Within SCAN, a 2D sheet of GaSBr (Pmn2_1) (3-layer stack) is found to have an IP of 6.90 eV.
Within r2SCAN meta-GGA, ZnSrHg2O4 (P2/m) is found to have an average volume per atom of 16.5 A^3/atom.
Within r2SCAN meta-GGA, a (11-20)-oriented surface of Ni2FeMn (R3m) (d_slab = 4.9 Å) is found to have a mean density of states in a window of roughly ±0.2 eV centred on EF of 0.691 states/eV per atom, a spin polarisation of the electronic states near the Fermi level of -46.38 % and a maximum spin magnetic moment on a single atom of 4.133 Bohr magnetons.
Zn4Cd4S7Te (Pm) was studied in r2SCAN meta-GGA, where its unit cell dimension a equals 9.663 Å, its unit cell dimension b equals 4.010 Å and its unit-cell parameter c equals 9.665 Å.
Nb2C (Pbcn) was studied in HSE06 hybrid DFT, where its mean density of states in a window of roughly ±0.4 eV centred on EF equals 0.341 states/eV per atom.
Within r2SCAN+SOC, a (010)-oriented surface of HgBa2AsSb (P2_1/m) (d_slab = 9.4 Å) is found to have an IP of 3.89 eV.
S at the As position (site 2 of 2) in Ga6PAs5 (P31m) (substituted fraction x = 1/15) was studied in HSE06 hybrid DFT (remark: doubtful: it includes the strain energy of another functional's geometry), where its substitution energy equals 0.86 eV.
A (11-20)-oriented surface of InZnSc (P6_3mc) (d_slab = 4.5 Å) was studied in HSE06 hybrid DFT, where its mean density of states in a window of roughly ±0.2 eV centred on EF equals 0.455 states/eV per atom.
NbK3O8 (I-42m) was studied in HSE06 hybrid DFT, where its computed largest eigenvalue gap in the neighborhood of the Fermi level equals 4.627 eV and its computed HOMO-LUMO gap equals 4.627 eV.
Within r2SCAN meta-GGA, Zn at the Ga position (site 4 of 4) in Ga2S3 (Cm) (substituted fraction x = 1/12) (remark: doubtful) is found to have a net spin magnetic moment per cell of 0.333 Bohr magnetons and a maximum spin magnetic moment on a single atom of 0.054 Bohr magnetons.
A neutral Si vacancy (next to 8 Nb and 2 Si) in Nb6Si5 (C2/c) (44-atom cell) was studied in r2SCAN meta-GGA, where its average outward relaxation of the first-neighbor shell around the defect equals -0.015 Å and its maximum host-atom displacement Δr_max equals 0.135 Å.
A 2D sheet of In2Bi2Sb2Te9 (Cm) (1 ML) was studied in rVV10, where its CBM depth below vacuum equals 4.99 eV.
Within DFT (PBEsol), a neutral U vacancy in Co2USi2 (Fmmm) (30 atoms per supercell) is found to have an average outward relaxation of the first-neighbor shell around the defect of -0.007 Å and a maximum host-atom displacement Δr_max of 0.146 Å.
Within WC, Nb6Fe7 (R-3m) is found to have a mean density of states in a window of roughly ±0.4 eV centred on EF of 1.192 states/eV per atom, a spin polarisation of the electronic states near the Fermi level of -6.80 % and a maximum spin magnetic moment on a single atom of 1.235 Bohr magnetons.
Cd4Mg2Te3Se3 (P1) was studied in HSE06 hybrid DFT, where its mean nearest-neighbour (NN) distance of selenium for a coordination number of 4 equals 2.651 Å.
Ga2HgS2Se2 (C2) was studied in HSE06 hybrid DFT, where its computed largest eigenvalue gap in the neighborhood of the Fermi level equals 2.154 eV and its computed HOMO-LUMO gap equals 2.154 eV.
Within BEEF-vdW, O at the P position (site 2 of 4) in GaIn4P4Sb (Cm) (substituted fraction x = 1/12) is found to have a substitution energy of -0.98 eV.
Within GAM, the (001) surface of NbCo (Pnma) (7.5 Å film) is found to have a computed band gap Eg of 0.00 eV.
The (11-20) surface of HgIn4P4S (R3m) (6.2 Å film) was studied in PET-MAD-S 1.6 (machine-learned potential), where its surface energy γ equals 0.68 J/m^2.
Within r2SCAN meta-GGA, Si substituting for C in Hf4GaGeC2 (P-6m2) (1 in 8) is found to have a mean density of states in a window of roughly ±0.4 eV centred on EF of 0.325 states/eV per atom.
A neutral S vacancy (site 2 of 2) in IrCuS2 (P2_1/m) (32 atoms per supercell) was studied in DFT (PBEsol), where its average outward relaxation of the first-neighbor shell around the defect equals -0.513 Å and its maximum host-atom displacement Δr_max equals 1.768 Å.
A (101)-oriented surface of CoCaSb2 (P4/nmm) (d_slab = 7.8 Å) was studied in DFT (PBEsol), where its work function equals 4.22 eV.
A neutral F vacancy (site 3 of 3) in CsHPtF6 (C2) (vs. pure elements, 36 atoms/cell) was studied in DFT (PBEsol), where its defect formation enthalpy ΔHf equals 2.49 eV.
A neutral Zr-on-Al antisite in AlAu2Zr3 (I4_1/amd) (vs. pure elements, 48 atoms/cell) was studied in DFT (PBEsol), where its defect formation enthalpy ΔHf equals 1.52 eV.